DFT results

DFT (r2SCAN) run on Ga3AlNAs3 (P3m1) finished: formation energy = -0.28 eV/atom